Calculated properties

a Σ17(530) grain boundary in Mo with C for its roomy atom | r2SCAN | energy of segregation per defect: -2.18 eV | grain boundary energy: 0.863 J/m² | excess free volume: 0.375 Å | specific resistance: 0.8228 fΩ m²
Cu Σ11(113) GB + O_i (site 1) + O_i (site 2) in a ×2 cell | r2SCAN (VASP, on a learned potential's structure, mesh ang: 32) | energy of segregation per defect: -0.75 eV | grain boundary energy: -0.767 J/m²
Σ11(113) boundary in Cu with one C interstitial (site 1) per 2-fold supercell | LDA (VASP, on a learned potential's structure, mesh ang: 40) | energy of segregation per defect: -0.942 eV | grain boundary energy: -0.357 J/m²
Ru(10-12) GB with S_i at site 1 and S_Ru at the large-volume site | PET-MAD (a learned potential) | energy of segregation per defect: -0.66 eV | grain boundary energy: -0.493 J/m² | excess free volume: 1.64 Å
a Σ9(221) grain boundary in Cu with S for its roomy atom, in a 2-fold cell | PET-MAD (a learned potential) | energy of segregation per defect: -0.41 eV | excess free volume: 0.603 Å
Σ11(113) GB in Cu with interstitial C at site 1 and substitutional C and S at the expanded and compressed sites, respectively (5× supercell) | r2SCAN | energy of segregation per defect: -0.757 eV | grain boundary energy: -0.33 J/m² | excess free volume: 0.742 Å | specific resistance: 0.6876 fΩ m²
Σ7(123) grain boundary in Mo with S at interstitial site 2 | PET-MAD (a learned potential) | energy of segregation per defect: -2.56 eV | excess free volume: 0.700 Å
(10-11) GB in ruthenium decorated with C in void 1, in a supercell 2 times the size of the base cell | PET-MAD (a learned potential, grain ang: 18, relaxed ang: 12) | energy of segregation per defect: -0.451 eV | grain boundary energy: 0.128 J/m² | excess free volume: 0.241 Å